Simulation summary

rhombohedral ZrHf2N2 (R-3m, no. 166), (0001)-oriented surface, Hf termination above N | r2SCAN | tensile surface stress averaged over directions 2.7 N/m
orthorhombic yttrium fluoride (Pnma, no. 62), Mg_i migration, q=+2 | HSE06 | migration barrier (along [0 1 0]) 1.79 eV
monoclinic GdLa15O24 (C2, no. 5), (21-1)-oriented surface, O termination above 2 O, from the bulk band edges | HSE06 | ionization energy 5.93 eV
4H-barium ruthenate (P63/mmc, no. 194) | r2SCAN | energy of formation -2.05 eV/atom
rhombohedral Al3Ba3As5 (R-3c, no. 167), Mg replacing Al (Mg_Al), site 18e at 0.27 0 0.25 | r²SCAN+rVV10 with HSE06 band edges | transition level above valence band (0/-1) 0.14 eV | transition level below conduction band (0/-1) 1.81 eV
Ta3Te4 (C2/m), (100) surface, ending in half a plane of Ta over Te | r2SCAN | work function 4.52 eV
cubic Al3GaSb4 (P-43m, no. 215), Sb on the Ga site (Sb_Ga), in the growth that favours it most | r²SCAN+rVV10 with HSE06 band edges (remark: further charges may be stable) | formation energy with Fermi level at valence band top (charge +2) 0.43 eV | formation energy with Fermi level at valence band top (charge +1) 0.81 eV | formation energy with Fermi level at valence band top (charge 0) 1.58 eV
monoclinic Mg6SeS5 (C2/m, no. 12), missing S atom (v_S), site 4g at 0 0.33 0 | r²SCAN with HSE06 band edges (remark: further charges may be stable) | zero phonon line (hole capture at charge +1) 2.29 eV | relaxation energy (hole capture at charge +1) 0.85 eV | mean phonon energy (hole capture at charge +1) 33 meV | lower bound on the Huang Rhys factor (hole capture at charge +1) 25.4 | classical barrier to nonradiative capture (hole capture at charge +1) 0.61 eV | emission peak if radiative (hole capture at charge +1) 1.44 eV
(Sc0.35In0.65)2Ge2O7 (C2/m, no. 12), random substitutional alloy | r2SCAN (remark: The cell didn't keep the structure that is given, since the atoms of one kind of site moved 0.09 Å together, so its values are those of a distorted form) | volume 12.8 Å³/atom
Fe5Ge (P-3m1), (0001) surface, ending in half a plane of Ge over Fe | r2SCAN | moment within spheres of topmost atoms (Fe) 2.96 μB
orthorhombic SrY2O4 (strontium yttrium oxide) (Pnma, no. 62), Y on the Sr site (Y_Sr) | DD-RSH-CAM (remark: further charges may be stable) | zero phonon line (hole capture at charge 0) 6.07 eV | relaxation energy (hole capture at charge 0) 1.30 eV | mean phonon energy (hole capture at charge 0) 53 meV | lower bound on the Huang Rhys factor (hole capture at charge 0) 24.7 | classical barrier to nonradiative capture (hole capture at charge 0) 4.38 eV | emission peak if radiative (hole capture at charge 0) 4.77 eV
GaAlN2 (Pmc21) | r²SCAN with HSE06 band edges | p type limit above valence band 0.30 eV | n type limit below conduction band -0.49 eV
monoclinic BaB2S4 (Cc, no. 9), neutral missing S atom (v_S), site 4a at 0.48 0.14 0.4, S-rich | r2SCAN | defect formation energy 2.25 eV
PbSb2O6-type manganese antimonate, (10-12)-oriented surface, O termination above Sb, from the bulk band edges | HSE06 | ionization energy 7.93 eV
Mg3Te2Se (Cc), N on Se's site, in the growth that favours it most | r²SCAN+rVV10 with HSE06 band edges (remark: further charges may be stable) | formation energy with Fermi level in mid gap 1.17 eV
apatite-type V3Ba5O12F, H in an interstitial position (H_i) | r²SCAN with HSE06 band edges | transition level above valence band (+1/-1) 3.70 eV | transition level below conduction band (+1/-1) 1.99 eV
tetragonal IrZr2 (I4/mcm, no. 140), (211)-oriented surface, Ir termination above Zr | r2SCAN | work function 3.94 eV
orthorhombic AlLu3O6 (Cmc21, no. 36), Zr replacing Lu (Zr_Lu), site 4a at 0 0.1 0, in the growth that favours it most | r²SCAN with HSE06 band edges (remark: further charges may be stable) | formation energy with Fermi level in mid gap -1.02 eV
tetragonal yttrium disilicide, dilute Ni dopant | r2SCAN (remark: it replaces Si) | heat of solution at saturation -0.70 eV | change of volume -9.1 Å³ per solute atom
triclinic Al2MgCa2Si3O12 (P-1, no. 2), (100)-oriented surface, 2 O (out of Si2O4) termination above Si2O2 (out of Si2O4) and O, from the bulk band edges | r2SCAN | electron affinity 2.71 eV
tetragonal yttrium niobate, (112)-oriented surface, O termination above 2 O, from the bulk band edges | HSE06 | electron affinity 2.99 eV
tetragonal Ga5Mn2Sc (I4/mmm, no. 139), (103)-oriented surface, a half-occupied layer of Ga termination above a half-occupied layer of Sc, a half-occupied layer of Ga and Mn | r2SCAN | tensile surface stress averaged over directions 0.9 N/m
tetragonal InMg2AgS4 (I-42m, no. 121), missing S atom (v_S), in the growth that favours it most | r²SCAN with HSE06 band edges (remark: further charges may be stable) | formation energy with Fermi level at valence band top (charge +2) 0.23 eV | formation energy with Fermi level at valence band top (charge +1) 1.51 eV | formation energy with Fermi level at valence band top (charge 0) 2.37 eV
trigonal KScMo2O8 (potassium scandium molybdate) (P-3m1, no. 164), (10-12)-oriented surface, a half-occupied layer of O termination above a half-occupied layer of O and MoO2, from the bulk band edges | r2SCAN | electron affinity 3.95 eV